Ti2Cr2Al7Ga5 (I-42m) was studied in r2SCAN meta-GGA, where its density of states within about 0.4 eV of the Fermi level equals 0.323 states/eV per atom, its spin polarisation near the Fermi level equals -18.54 % and its largest spin moment on one atom equals 2.807 μB. A neutral iron monovacancy in AuPd2Fe (P4/mmm, no. 123) (32-atom simulation cell) was studied in PBEsol+DMFT, where its largest lasting moment of a d shell in the paramagnet equals 2.916 μB and its largest instantaneous moment of a d shell equals 3.038 μB. The (101) surface of Ag4Al (I4/m) (10.2 Å film) was studied in TASK (remark: doubtful), where its density of states within about 0.2 eV of the Fermi level equals 0.300 states/eV per atom. Within HISS, the (100) surface of NbNiSi2 (P4/nmm) (3.5 Å film) (remark: doubtful: it includes the strain energy of another functional's geometry) is found to have a surface energy of 2.48 J/m². Sn4CuAu2 (C2/m, no. 12) was studied in r2SCAN meta-GGA (remark: doubtful: the k-mesh, or the interpolation on it, may be too coarse), where its lattice constant a equals 7.713 Å and its lattice constant b equals 4.479 Å. A neutral Cu vacancy (site 1 of 2) in MgCu6Al (P-6m2) (24-atom cell) was studied in r2SCAN meta-GGA, where its density of states within about 0.4 eV of the Fermi level equals 0.264 states/eV per atom. Indium at the mercury position in SnHgNa2Se4 (I-4, no. 82) (1 of 4 replaced) was studied in PBEsol+D3 (remark: doubtful: it includes the strain energy of another functional's geometry), where its substitution energy equals 0.00 eV. Within r2SCAN meta-GGA, the (110) face of GaGe2Sb (I-42d, no. 122) (slab thickness = 6.3 Å) (remark: doubtful) is found to have a work function of 4.74 eV. Within HSE06+D3(BJ), a 2D sheet of VHgO3 (P-1, no. 2) (2 monolayers) (remark: doubtful) is found to have an electron effective mass of 1.23 electron masses. Within HSE12, a sheet of TiS2I2 is found to have an electron affinity of 4.54 eV. Lead at the nickel position in ε-FeSi-type NiSi (with 6.25% lead) was studied in HSE06 hybrid DFT, where its density of states within about 0.4 eV of the Fermi level equals 0.232 states/eV per atom. Within r2SCAN+rVV10, Sr2Te3Se3 (Cm) (remark: doubtful) is found to have a hole mass (harmonic mean over directions) of 0.432 m_e. Within PET-OMat-S (machine-learned potential), the (11-20) surface of K3LaBr6 (R-3) (8.2 Å film) is found to have a surface energy of 0.13 J/m². Within r2SCAN meta-GGA, sulfur at the selenium position in ScYSe2 (R-3m, no. 166) (1 of 14 replaced) is found to have a substitution energy of -0.75 eV. The (110) face of Pb3SSeTe (C2/m, no. 12) (slab thickness = 12.4 Å) was studied in optB86b-vdW, where its ionization energy equals 4.80 eV. Within DFT-LDA, a neutral tin monovacancy in SnPdS (P213, no. 198) (24-atom simulation cell) is found to have a theoretical gap between filled and empty levels of 0.000 eV.